Simulation summary

| Crystal | Symmetry | Case | Theory | Result |
|---|---|---|---|---|
| GaInSiGeO₇ | P1 | - | PBE | crystal density 5.034 g/cm3; average nearest-neighbour interatomic distance 1.766 Å; lattice parameter a 4.887 Å; cell length b 5.278 Å; lattice parameter c 5.424 Å; ⟨d⟩ from the Ga site to its 6 NNs 2.058 Å |
| CsTlPb₂F₆ | R3 | - | LAK | volume per atom 21.1 A^3/atom |
| WTe₂ | - | 2D sheet, biaxial strain ε∥ = +0.75% | PBE | work function Φ 4.46 eV |
| Hf₂CS MAX phase | - | - | PBE | density of states N(E) averaged over approximately EF ± 0.2 eV 0.156 states/eV per atom |